Computed values

- cleavage of the Si–N bond of the silicon nitride cluster model Si(NHSiH$_3$)$_2$(NH$_2$)-NH$_2$ by HF in aqueous solution, associative alternative to the lowest reaction path identified, at 1 M etchant with 3 more explicit waters: ωB97M-V/SMD//B3LYP-D4 (remark: this method missed its lab check; ωB97M-V's Si-N barriers are far below those from measured etch rates) Δ‡G at 25 °C (greatest increase from the reactants or any preceding local minimum) 18.7 kJ mol⁻¹
- wet-etch step in which aqueous HF$_2$⁻ cleaves the Si-Si bond of SiH$_2$-SiH$_2$ in the SiH$_2$(SiH$_2$)$_4$ ring representing amorphous silicon, plus 3 explicit H2O, etchant conc. 1 M, proceeding associatively: ωB97M-V/SMD//B3LYP-D4 (remark: this method missed its lab check; rough, as its top isn't a saddle) Δ‡G at 25 °C (greatest increase from the reactants or any preceding local minimum) 78.3 kJ mol⁻¹, base-10 logarithm of the per-bond Eyring rate in s⁻¹ at 25 °C and an etchant concentration of 1 mol L⁻¹ -0.9, log k$_2$ (Eyring, per bond, k$_2$ in M⁻¹ s⁻¹, 25 °C, infinite dilution) -0.9
- the aqueous cleavage of the Si-N bond of Si(NH2)(OH)2-N(SiH3)2 (a cluster model of silicon nitride) by HF with H3O⁺, 3 further explicit waters, etchant at 1 mol/L, its parts already together, associative path: PBE0-D3(BJ)/SMD//B3LYP-D4 (remark: this method missed its lab check; probably overstates the barrier, as another protonated group would leave first; ωB97M-V's Si-N barriers are far below those from measured etch rates) Δ‡G at 25 °C (greatest increase from the reactants or any preceding local minimum) 23.6 kJ mol⁻¹, log10 of the Eyring rate constant per bond (s⁻¹) at 25 °C and 1 M preassociated etchant 8.7
- the aqueous oxidation of the Si-Sn bond of SiH3-SnH3 (a cluster model of SiGeSn) by H2O2, 3 further explicit waters, etchant at 1 mol/L, an alternative to the lowest path found, multistep oxidation: PBE0-D3(BJ)/SMD//B3LYP-D4 (remark: this method missed its lab check) Δ‡G at 25 °C (greatest increase from the reactants or any preceding local minimum) 116.0 kJ mol⁻¹
- the aqueous cleavage of the Si-N bond of SiH2(NH2)-NHSiH3 (a cluster model of hydrogen-rich nitride or polysilazane) by water, 3 further explicit waters, in pure water, associative path: PBE0-D3(BJ)/SMD//B3LYP-D4 (remark: this method missed its lab check; ωB97M-V's Si-N barriers are far below those from measured etch rates) Δ‡G at 25 °C (greatest increase from the reactants or any preceding local minimum) 74.3 kJ mol⁻¹, log10 of the Eyring rate constant per bond (s⁻¹) in pure water at 25 °C -0.2
- the aqueous cleavage of the W-O bond of WO2(OH)-OWO2OH (a cluster model of WO3) by HO2⁻ (keeping its O-O bond), 3 further explicit waters, etchant at 1 mol/L, a path on which the metal first binds the new group: r2SCAN-D4/SMD//B3LYP-D4 (remark: this method missed its lab check; rough, as its top isn't a saddle; the metal has fewer neighbors than in many solids, so may react far more easily than its film; the metal may hold too few waters; ωB97M-V's barriers on metals are below measured ones; forms with a further bridge, which can be much lower, were left out) Δ‡G at 25 °C (greatest increase from the reactants or any preceding local minimum) 24.5 kJ mol⁻¹, base-10 logarithm of the per-bond Eyring rate in s⁻¹ at 25 °C and an etchant concentration of 1 mol L⁻¹ 8.5
- hydrolytic cleavage of the Si–H bond in Si(SiH$_3$)(OH)$_2$-H (a cluster representing silicon) in liquid water, +3 explicit H2O, pure H2O, associative: LC-ωPBE-D3(BJ)/SMD//B3LYP-D4 (remark: this method missed its lab check) Δ‡G at 25 °C (greatest increase from the reactants or any preceding local minimum) 97.6 kJ mol⁻¹, log10 of the Eyring rate constant per bond (s⁻¹) in pure water at 25 °C -4.3
- aqueous cleavage of the Si-N bond of Si(OSi(OH)3)(OH)2-NHSiH3 (a cluster model of nitride with silica on it) by HF2⁻, associative alternative to the lowest reaction path identified, at 1 M etchant with 3 more explicit waters: LC-ωPBE-D3(BJ)/SMD//B3LYP-D4 (remark: this method missed its lab check; ωB97M-V's Si-N barriers are far below those from measured etch rates) Δ‡G at 25 °C (greatest increase from the reactants or any preceding local minimum) 48.6 kJ mol⁻¹
- aqueous-phase, H$_2$PO$_4$⁻-mediated Si–N hydrolysis of the SiN_x cluster model Si(NH$_2$)$_2$F-NHSiH$_3$, plus 3 explicit H2O, etchant conc. 1 M, proceeding associatively: r2SCAN-D4/SMD//B3LYP-D4 (remark: this method missed its lab check; ωB97M-V's Si-N barriers are far below those from measured etch rates) Δ‡G at 25 °C (greatest increase from the reactants or any preceding local minimum) 32.3 kJ mol⁻¹, base-10 logarithm of the per-bond Eyring rate in s⁻¹ at 25 °C and an etchant concentration of 1 mol L⁻¹ 7.1
- F⁻ attack in aqueous solution that breaks the Si–Si bond of SiH(OH)-Si on a (100)-type edge of a ten-atom silicon cage passivated with hydrogen, plus 3 explicit H2O, etchant conc. 1 M, proceeding associatively: PBE0-D3(BJ)/SMD//B3LYP-D4 (remark: this method missed its lab check) Δ‡G at 25 °C (greatest increase from the reactants or any preceding local minimum) 57.1 kJ mol⁻¹, base-10 logarithm of the per-bond Eyring rate in s⁻¹ at 25 °C and an etchant concentration of 1 mol L⁻¹ 2.8
- Ge-H bond oxidation by aqueous HO$_2$⁻ (SiGe cluster model GeH(SiH$_3$)(OH)-H), with 3 extra explicit solvent waters and 1 molar etchant, an alternative (concerted oxidation) to the lowest-lying pathway found: ωB97M-V/SMD//B3LYP-D4 (remark: this method missed its lab check; probably too high, as this functional overestimates saddles with a long O-O bond; ωB97M-V's barriers for Ge and SiGe are far above those from measured etch rates) Δ‡G at 25 °C (greatest increase from the reactants or any preceding local minimum) 132.0 kJ mol⁻¹
- the aqueous cleavage of the Si-N bond of Si(OSi(OH)3)(OH)2-NHSiH3 (a cluster model of nitride with silica on it) by water (helped by H3PO4), 3 further explicit waters, etchant at 1 mol/L, an alternative to the lowest path found, associative path: ωB97M-V/SMD//B3LYP-D4 (remark: this method missed its lab check; ωB97M-V's Si-N barriers are far below those from measured etch rates) Δ‡G at 25 °C (greatest increase from the reactants or any preceding local minimum) 39.1 kJ mol⁻¹